Simulation summary

crystal & case & method & remark & ΔBE(O 1s) relative to the O mean in the defect-free film [eV] \\
\hline
indium gallium oxide (amorphous, 3 In per 1 Ga) & O atom (of a hydroxyl; neighbours In at 2.21 Å (which has 5 O), In at 2.24 Å (6 O), In at 2.25 Å (6 O); H at 0.970 Å; 0.97 Å from the defect) at an O vacancy holding two H (charge +2; as one H on metal and a hydroxyl; the missing O was bonded to 3 In and 1 Ga; nearest metals In at 2.1 Å, Ga at 2.2 Å, In at 2.2 Å, In at 2.5 Å and In at 3.4 Å) & HSE06 ΔSCF on r2SCAN geometries & a learned potential made the glass; without the cell's charged background, about 0.2 eV higher per unit of positive charge & 2.23 \\
Ga$_{2}$O$_{3}$ (amorphous) & O atom (neighbours Ga at 1.81 Å (which has 4 O), Ga at 1.83 Å (4 O), Ga at 1.90 Å (3 O); 3.01 Å from the defect) at an O vacancy with one H 2.6 Å away (charge -1; as H on metal; the missing O was bonded to 4 Ga; the metals nearest to the vacant site are Ga at 1.5 Å, Ga at 1.8 Å, Ga at 2.3 Å, Ga at 2.3 Å and Ga at 3.3 Å) & HSE06 ΔSCF on r2SCAN geometries & not checked against measurements; a learned potential made the glass; metals trap two of the electrons; without the cell's charged background, about 0.2 eV higher per unit of positive charge & -0.11 \\